DFT results

When NaLi5O6 [R32] is calculated with r2SCAN, the m_e* is 0.70 m₀.
We ran PBEsol+D3(BJ) on tetragonal AgKSe (1 0 0) [#129] (13.3 Å film) and found that its ionization potential (IP) is 3.42 eV.
We ran HISS on the (11-20) surface of Ta2RuNiSi2 [R3m] (4.1 Å film) and found that its ionization potential (IP) is 4.45 eV.
When the neutral V_O defect (site 1 of 3) in monoclinic CuO8P2Sr2 [#12] (26-atom cell) is calculated with HSE06 (remark: not the ground state), the calculated occupied-unoccupied gap is 2.353 eV, the net spin magnetic moment per cell is 2 μ_B and the largest atomic spin magnetic moment is 0.748 μ_B.
When the neutral V_As defect in orthorhombic ordered In0.25Al0.75As0.5Sb0.5 [#35] (32-atom cell) is calculated with HSE03, the net spin magnetic moment per cell is 1 μ_B and the largest atomic spin magnetic moment is 0.083 μ_B.
We ran LDA on the Pd_Co defect in cubic AlBe4Co [#216] (1 in 8) (remark: doubtful: it includes the strain energy of another functional's geometry) and found that its substitutional energy is 0.07 eV.
When Zr4MoGe3 [I4/mcm] is calculated with BEEF-vdW, the density of states N(E) averaged over approximately E_F ± 0.4 eV is 0.650 states/eV per atom.
We ran r2SCAN on orthorhombic ordered Rb0.5K0.5MnCl3 [#65] (remark: doubtful) and found that its m_e* is 1.27 m₀.
We ran r2SCAN on monoclinic CdS5SeZn5 [#3] and found that its transverse elastic wave velocity in the polycrystal is 2.607 km/s and its Debye characteristic temperature from elastic data is 315.1 K.
When 2H-CuO2Y (11-20) [#194] (7.0 Å film) is calculated with HSE06, the electron affinity is 1.49 eV.
When orthorhombic Au2Ba5Rh [#55] is calculated with TM, the density of states N(E) averaged over approximately E_F ± 0.4 eV is 0.715 states/eV per atom.
When a neutral Sc-on-In antisite in Sc4In2O [I4/mmm] (35-atom cell, from the pure elements) is calculated with HSE06 (remark: doubtful: it includes the strain energy of another functional's geometry), the E_f is 3.02 eV.
We ran LDA on the Os_Ru defect in tetragonal NiRuSn2Ta2 [#122] (1 in 4) and found that its calculated largest energy gap near the Fermi level is 0.291 eV and its calculated occupied-unoccupied gap is 0.291 eV.
We ran r2SCAN+rVV10 on a neutral Co-on-Mn antisite in MnCo2Sn [P4/mmm] (32-atom cell) and found that its density of states N(E) averaged over approximately E_F ± 0.4 eV is 0.614 states/eV per atom, its spin polarization near E_F is -12.45 %, its net spin magnetic moment per cell is 42.17 μ_B and its largest atomic spin magnetic moment is 3.561 μ_B.
We ran HSE06 on trigonal Mg3MnN3 [#143] and found that its calculated largest energy gap near the Fermi level is 1.826 eV, its calculated occupied-unoccupied gap is 1.826 eV and its largest atomic spin magnetic moment is 1.991 μ_B.
When the Sc_Sr defect in trigonal Al3Ge2O14SbSr3 [#150] (1 in 6) is calculated with optB88-vdW, the net spin magnetic moment per cell is 1 μ_B and the largest atomic spin magnetic moment is 0.290 μ_B.